1. 4H-SiC in P6_3mc, copper atom occupying a silicon lattice site (Cu_Si), 4H polytype, charge +1, spin 1, on the hexagonal site of Si, about C1 symmetry, nucleus: Si with 4 C at 1.88 to 1.89 Å, 1.88 Å from the atom with the most spin: hybrid DFT (HSE06) (remark: the isotropic part lacks core polarization) weakest principal silicon-29 hyperfine coupling 9.73 MHz, ²⁹Si principal hyperfine coupling constant (intermediate in magnitude) 10.5 MHz, ²⁹Si HF tensor principal value Aii (largest in magnitude) 10.9 MHz
2. c-Si, interstitial zinc atom (Zn_i), charge +1, spin 1/2, about Td symmetry, nucleus: Si with 4 Si at 2.35 to 2.36 Å, 4.83 Å from the atom with the most spin, mean of 4 alike: hybrid DFT (HSE06) (remark: probably depends on the cell's size; the isotropic part lacks core polarization) weakest principal silicon-29 hyperfine coupling -60.7 MHz, ²⁹Si principal hyperfine coupling constant (intermediate in magnitude) -60.7 MHz, ²⁹Si HF tensor principal value Aii (largest in magnitude) -75.8 MHz
3. Si2N2O in Cmc21, P on Si's site, charge -2, spin 1/2, about C1 symmetry, nucleus: Si with 1 O at 1.62 Å and 3 N at 1.72 to 1.74 Å, 2.74 Å from the atom with the most spin: hybrid DFT (HSE06) (remark: this charge is never the stable one; the isotropic part lacks core polarization) weakest principal silicon-29 hyperfine coupling -9.17 MHz, ²⁹Si principal hyperfine coupling constant (intermediate in magnitude) -10.0 MHz, ²⁹Si HF tensor principal value Aii (largest in magnitude) -12.1 MHz
4. beta-Si3N4 in P6_3/m, phosphorus atom occupying a nitrogen lattice site (P_N), charge -1, spin 1/2, on the N site with 3 Si at a mean 1.74 Å, about C1 symmetry, nucleus: Si with 3 N at 1.75 to 1.76 Å, 1 P at 2.18 Å and 1 Si at 2.45 Å, with the most spin: hybrid DFT (HSE06) (remark: this charge is never the stable one; the isotropic part lacks core polarization) weakest principal silicon-29 hyperfine coupling -238 MHz, ²⁹Si principal hyperfine coupling constant (intermediate in magnitude) -239 MHz, ²⁹Si HF tensor principal value Aii (largest in magnitude) -341 MHz
5. quartz (SiO2) in P3_221, missing oxygen atom (v_O), charge +1, spin 1/2, about C1 symmetry, nucleus: Si with 3 O at 1.62 Å, with the most spin: hybrid DFT (HSE06) (remark: this charge is never the stable one; the isotropic part lacks core polarization) weakest principal silicon-29 hyperfine coupling -1112 MHz, ²⁹Si principal hyperfine coupling constant (intermediate in magnitude) -1113 MHz, ²⁹Si HF tensor principal value Aii (largest in magnitude) -1286 MHz